| Crystal | Space group | System | Theory | Result |
|---|---|---|---|---|
| CoSi2 | - | open step along [11-2] on the (111) surface, fluorite structure, unreconstructed, terrace ending in a whole Si-Co-Si layer, one layer high, from the vicinal (153) surface with terraces 5.6 Å wide, third lowest-energy edge termination in PBEsol at midway chemical potentials, whose least coordinated atom is Co with 4 neighbours, with 1 fewer Si atom per period than the crystal and its terraces would have, for the Co atom with 4 neighbours within 2.76 Å | DFT-PBEsol | displacement u⊥ from the bulk lattice site (normal to the vicinal plane, positive outwards) -0.12 angstrom; average bond length change relative to bulk -3.0 %; mean energy of the filled d states (EF set to zero) -1.59 eV |
| TaAl3 | I4/mmm | (110) surface, D022 structure, 16.3 Å slab, relaxed in the 1×1 cell, cut between atomic planes 1.36 Å apart, with Al outermost on one side and Ta and Al on the other, on the side cut with Ta and Al outermost, for the Al atom 0.02 Å below the outermost atom | DFT-r2SCAN | out-of-plane displacement Δz from the bulk site (positive outward) 0.00 angstrom; lateral displacement relative to the bulk-terminated position 0.01 angstrom; partial charge from Bader analysis 0.17 e; minimum Al-Al distance 2.71 angstrom |
| Al3Sc (scandium trialuminide) | - | non-close-packed step running along [11-2] on the (111) surface, L12 structure, unreconstructed, one layer high, from the vicinal (132) surface with terraces 5.8 Å wide, second lowest-energy edge termination in PBEsol at midway chemical potentials, whose least coordinated atom is Al with 6 neighbours, with 0.33 fewer Sc atoms per period than the crystal and its terraces would have, for the Al atom with 10 neighbours within 3.46 Å | DFT-PBEsol | displacement u⊥ from the bulk lattice site (normal to the vicinal plane, positive outwards) 0.18 angstrom; average bond length change relative to bulk 1.1 % |
| cubic NiAl (nickel monoaluminide) | Pm-3m | step along [010] on the Al-terminated (100) surface, unreconstructed, one layer high, from the vicinal (401) surface with terraces 11.4 Å wide, second lowest-energy edge termination in PBEsol at midway chemical potentials, whose least coordinated atom is Al with 6 neighbours, with 0.5 more Al atoms per period than the crystal and its terraces would have, for the Al atom with 6 neighbours within 2.98 Å | DFT-PBEsol | displacement u⊥ from the bulk lattice site (normal to the vicinal plane, positive outwards) -0.33 angstrom; average bond length change relative to bulk 3.2 % |